MgCl2(10-14), reaction Mg(SCH3)* + Cl* → Mg vacancy + MgCl(SCH3)(g) at a top Mg atom (originally bonded to 5 Cl), 1.56 nm² cell; RPBE//r²SCAN+rVV10 (remark: not checked against measurements); energy change on desorption of the etch product: 2.01 eV